Simulation summary

| Compound | System | Functional | Remark | Areal density of O(film)–Si(electrode) contacts [per nm²] | Shortest O(film)–Si(electrode) distance [Å] | Average O–Si contact length (O in the film, Si in the electrode) [Å] | Areal density of N(film)–Si(electrode) contacts [per nm²] | Shortest N(film)–Si(electrode) distance [Å] | Average N–Si contact length (N in the film, Si in the electrode) [Å] |
|---|---|---|---|---|---|---|---|---|---|
| Pca2_1 Hf0.5Zr0.5O2(001) ferroelectric capacitor with Si-terminated CoSi2(001) electrodes under short-circuit boundary conditions | 8 cation planes thick, ordered alloy, fluorite-type CoSi2 strained to fit the film, abrupt single-domain model, polarization counted from cubic fluorite, with 1/2 O removed and 1/2 N added for each outermost cation at its top interface, polarized toward the top interface, at the interface that the polarization points toward | r²SCAN+rVV10 | not checked against measurements; the electrode is strained by up to 5.1% | 3.8 | 1.71 | 1.71 | 3.8 | 1.74 | 1.74 |